{"formula": "BiNaTe2", "sg": "C2/c, No. 15", "xc": "r²SCAN+rVV10", "bulk modulus K [GPa]": 22}
{"formula": "K2Sn(AsO4)2", "sg": "P-3", "xc": "DFT (r2SCAN)", "bulk modulus K [GPa]": 47}
{"formula": "GeSb2Te4", "sg": "R3m", "xc": "r²SCAN+rVV10", "bulk modulus K [GPa]": 33}
{"formula": "PtNi2Hf", "sg": "P4/mmm, No. 123", "xc": "DFT (r2SCAN)", "bulk modulus K [GPa]": 216}
{"formula": "Ti5W7O52P8", "sg": "P-1, No. 2", "xc": "r²SCAN+U", "bulk modulus K [GPa]": 56}
{"formula": "Hf6ScN8", "sg": "Fm-3m, No. 225", "xc": "DFT (r2SCAN)", "bulk modulus K [GPa]": 254}
{"formula": "RuIrZn6", "sg": "P-3m1", "xc": "DFT (r2SCAN)", "bulk modulus K [GPa]": 157}
{"formula": "Zr2LaN4", "sg": "Pnma, No. 62", "xc": "DFT (r2SCAN)", "bulk modulus K [GPa]": 181}
{"formula": "ZnCo", "sg": "I4_1/amd, No. 141", "xc": "DFT (r2SCAN)", "bulk modulus K [GPa]": 146}
{"formula": "Sn5Zn2Te8", "sg": "R-3m, No. 166", "xc": "DFT (r2SCAN)", "bulk modulus K [GPa]": 31}
{"formula": "UFe4P12", "sg": "Im-3", "xc": "DFT (r2SCAN)", "bulk modulus K [GPa]": 171}
{"formula": "Zn8Cu6Ni", "sg": "Pm-3m, No. 221", "xc": "DFT (r2SCAN)", "bulk modulus K [GPa]": 126}